First-principles data

fcc Cu Σ11 (332)[1-10] symmetric tilt GB with H at the boundary, interstitial dopant, areal concentration 0.83×10¹⁸ m⁻² by r2SCAN + Landauer transport (remark: this method missed its lab check on pure metals' clean boundaries; may not be converged) => increase in resistance-area product over the clean boundary 0.017 fΩ m², resistance-area product 0.199 fΩ m², mean electron reflectance 18.3 %, area-normalised Landauer conductance, G/A 0.9166 ×10¹⁵ S/m²
O interstitial at the asymmetric Σ27 (1 -4 1)/(-11 -4 5) grain boundary in fcc Ir (35.4° misorientation), site no. 2 of 123 in order of increasing energy from a machine-learning potential, 1.06 solutes per nm² by r2SCAN + Landauer transport (remark: this method missed its lab check on pure metals' clean boundaries; the solute changed the boundary's structure) => increase in resistance-area product over the clean boundary 0.023 fΩ m², resistance-area product 0.645 fΩ m², average electron reflection coefficient, incident from the (1 -4 1) grain 57.2 %, average electron reflection coefficient, incident from the (-11 -4 5) grain 56.3 %, area-normalised Landauer conductance, G/A 0.8799 ×10¹⁵ S/m²
O-decorated Σ9 (114)[1-10] symmetric tilt grain boundary in bcc W, interstitial dopant, areal concentration 1.17×10¹⁸ m⁻² by LAK + Landauer transport (remark: the same calculation in r2SCAN missed its lab check on pure metals' clean boundaries; may not be converged) => increase in resistance-area product over the clean boundary 0.060 fΩ m², resistance-area product 1.60 fΩ m², mean electron reflectance 55.1 %, area-normalised Landauer conductance, G/A 0.3442 ×10¹⁵ S/m²